DFT results

1. interstitial H near the interface of Al2O3 on As-terminated In0.5Ga0.5As(001), 5.0 Å into the amorphous Al2O3 from interface 1, the upper As-terminated (001) face of In0.5Ga0.5As against Al2O3, bonded to 1 O at charge +1, bonded to 2 Al at charge -1: TASK (remark: one site in one model; one charge is only metastable; its depth differs with its charge; the same calculation in HSE06 missed its lab check) Et − Ev (+1/-1), In0.5Ga0.5As -0.56 eV